Simulation summary

Formula  Space group  Theory  Formation energy from the elements [eV atom⁻¹]
BaYSe2F  P4/mmm  r2SCAN+D3(BJ)  -2.89